Calculated properties

Task: estimate the DFT (PBEsol) result for Pb4SSe2Te in C2/m (+1.5% biaxial strain in the (001) plane).
Answer: atomic volume 29.4 Å³/atom

Q: What does SevenNet-l3i5 (machine-learned potential) give for rhombohedral Li2RbSbCl6 in R-3?
A: The lowest zone-centre optic mode frequency (negative when imaginary) is 45.78 1/cm.

Task: estimate the r2SCAN meta-GGA result for orthorhombic AlMo in Pmma.
Answer: atomic volume 15.2 Å³/atom

Task: estimate the HSE06 hybrid DFT result for orthorhombic AlGa6PSb6 in Imm2 (-2% biaxial strain in the (001) plane).
Answer: atomic volume 26.9 Å³/atom

Q: What does r2SCAN meta-GGA give for hexagonal FeLiSe2 in P63mc (remark: doubtful: it includes the strain energy of another functional's geometry)?
A: The enthalpy of formation is -0.61 eV atom⁻¹.

Task: estimate the HSE06 hybrid DFT result for Be3ZnTe3S in Imm2 (Cm order with 42% unlike pairs).
Answer: atomic volume 21.7 Å³/atom

Q: What does r2SCAN+rVV10 give for KInBiH in P3m1?
A: The CBM effective mass is 0.04 m_e.

Task: estimate the r2SCAN+D3(BJ) result for trigonal ordered HfSe1.8Te0.2 in P3m1 (+1% biaxial strain in the (0001) plane).
Answer: electronic DOS in a window of about ±0.4 eV centered on the Fermi energy 0.148 states/eV per atom, strain energy 2.150 meV atom⁻¹ and ⟨σ∥⟩ (tension positive) 1.373 GPa

Task: estimate the r2SCAN meta-GGA result for monoclinic Pb5SrTe6 in C2/m (-1.5% biaxial strain in the (001) plane).
Answer: CBM effective mass 0.17 m_e

Task: estimate the RPA@r2SCAN result for trigonal TiZnN2 in P3m1.
Answer: enthalpy of formation -0.89 eV atom⁻¹

Task: estimate the MACE-MPA-0 (machine-learned potential) result for rutile-type RuO2.
Answer: elastic modulus C44 82.88 GPa and Poisson's ratio νH in the Hill approximation 0.358

Q: What does DFT (PBEsol) give for trigonal Cu5Pt4Co3 in P3m1 (on the lattice of Co3Ag4Cu5)?
A: The compression modulus is 187 GPa.

Task: estimate the DFT-LDA result for orthorhombic C2N2Te3 in Pnma.
Answer: CBM effective mass 0.55 m_e

In the lab, USbS (P4/nmm) shows a = 3.937, c = 8.53 Å (ZrSiS type).
Task: estimate the DFT (PBEsol) result for USbS in P4/nmm.
Answer: unit-cell edge length a 3.997 Å, cell parameter along the c axis 8.225 Å, D_calc 9.902 g/cm³ and average nearest-neighbor distance ⟨dNN⟩ 2.732 Å

Task: estimate the mTASK result for monoclinic AsNO in Cc (on the lattice of PNO).
Answer: CBM effective mass 0.56 m_e

Q: What does SCAN+rVV10 give for Sc3C2 in R-3m (remark: doubtful: it includes the strain energy of another functional's geometry)?
A: The enthalpy of formation is -0.61 eV atom⁻¹.

Task: estimate the DFT-LDA result for cubic AlAu2Mg in Fm-3m.
Answer: electronic DOS in a window of about ±0.2 eV centered on the Fermi energy 0.254 states/eV per atom

Q: What does r2SCAN+D3(BJ)-ATM give for rhombohedral VY3O6 in R3?
A: The net magnetic moment μ is 0.20 Bohr magnetons per atom.

Q: What does TASK give for cubic Cu3La3Sb4 in I-43d?
A: The theoretical band gap is 0.62 eV.

Task: estimate the DFT (PBEsol) result for tetragonal CuCoTi in I4mm.
Answer: electronic DOS in a window of about ±0.2 eV centered on the Fermi energy 0.806 states/eV per atom, avg. Fermi velocity vF 2.003 10⁵ m/s, spin polarization near the Fermi level -11.12 %, maximum site-projected spin moment 0.416 μ_B and relative total energy (Cmcm phase taken as zero) 66.01 meV atom⁻¹

Q: What does DFT (PBEsol) give for HfFeBC in P4/nmm (+4.5% biaxial strain in the (001) plane) (remark: not the ground state)?
A: The unit-cell edge length a is 3.437 Å, the cell parameter along the c axis is 7.421 Å, the D_calc is 9.741 g/cm³, the average nearest-neighbor distance ⟨dNN⟩ is 1.829 Å, the d_min(Hf–first shell) is 2.149 Å and the distance from Hf to its farthest first-shell neighbor is 2.438 Å.

In the lab, unstrained Pd (Fm-3m) shows a = 3.89 Å (native mineral) and a density of 12.03 g/cm³ (293 K).
Task: estimate the r2SCAN meta-GGA result for Pd (-1.5% biaxial strain in the (111) plane).
Answer: unit-cell edge length a 3.897 Å, D_calc 11.95 g/cm³, average nearest-neighbor distance ⟨dNN⟩ 2.726 Å, d_min(Pd–first shell) 2.726 Å, distance from Pd to its farthest first-shell neighbor 2.785 Å and out-of-plane strain normal to (111) 1.678 %

Q: What does PET-OMat-S (machine-learned potential) give for orthorhombic ZnCd2SSe2 in Cmc21 (+2.4% uniaxial strain along [100], other dimensions held)?
A: The strain energy is 3.543 meV atom⁻¹ and the uniaxial stress (tension positive) is 1.777 GPa.

Q: What does BEEF-vdW give for monoclinic ordered In0.8Al0.2As in Cm (-1.5% biaxial strain in the (100) plane) (remark: doubtful: the gap is so narrow that the bands may be crossed or inverted)?
A: The theoretical Eg^dir is 0.140 eV.